{"compound": "monoclinic RbLiCuAs", "space_group": "P2_1/m", "system": "+3% biaxial strain in the (001) plane, other dimensions held", "method": "TASK", "electron effective mass [mₑ]": 0.35}
{"compound": "triclinic C9H11NO3", "space_group": "P1", "method": "HSE06+D3", "electron effective mass [mₑ]": 2.46}
{"compound": "tetragonal Ba2Al2O5", "space_group": "P4/mmm", "method": "r2SCAN", "electron effective mass [mₑ]": 0.68}
{"compound": "GaS", "space_group": "R-3m", "method": "mBEEF", "electron effective mass [mₑ]": 0.25}
{"compound": "Ce2HfO6", "space_group": "P-3m1", "system": "-3% uniaxial strain along [0001], other dimensions held", "method": "LAK", "remark": "doubtful", "electron effective mass [mₑ]": 4.36}
{"compound": "C6H13ClN2", "space_group": "Cmc21", "system": "at 2 GPa", "method": "HSE06+D3(BJ)", "electron effective mass [mₑ]": 1.13}
{"compound": "orthorhombic CH4N2Se", "space_group": "Pmc2_1", "method": "EV93", "electron effective mass [mₑ]": 2.60}
{"compound": "hexagonal BaPtO3", "space_group": "P6_3/mmc", "method": "PBEsol+U", "electron effective mass [mₑ]": 0.88}
{"compound": "trigonal Ga5Al3Se7S", "space_group": "P3m1", "system": "at 1 GPa", "method": "mTASK", "electron effective mass [mₑ]": 0.64}
{"compound": "monoclinic K5Br4I", "space_group": "C2/m", "method": "SCAN", "electron effective mass [mₑ]": 0.38}
{"compound": "monoclinic Mg4HgPbSe4Te2", "space_group": "Cm", "method": "SCAN+rVV10", "electron effective mass [mₑ]": 0.25}
{"compound": "triclinic C12H10Cl2HgN2O4", "space_group": "P-1", "system": "at 1 GPa", "method": "HSE06+D3", "electron effective mass [mₑ]": 4.68}
{"compound": "PbCrF4", "space_group": "C2/m", "method": "HSE06", "electron effective mass [mₑ]": 0.55}
{"compound": "trigonal InGa3Al4N8", "space_group": "P3m1", "system": "at 12 GPa", "method": "GLLB-SC", "electron effective mass [mₑ]": 0.40}
{"compound": "cubic Mg6TiO8", "space_group": "Fm-3m", "system": "+2% uniaxial strain along [001], other dimensions held", "method": "PBEsol", "remark": "doubtful", "electron effective mass [mₑ]": 2.81}
{"compound": "CdTe", "space_group": "P42/mnm", "system": "+3.38% shear strain between [001] and [110]", "method": "r2SCAN", "electron effective mass [mₑ]": 0.10, "experiment": "unstrained CdTe (zincblende, F-43m): electron mass = 0.1 m_e"}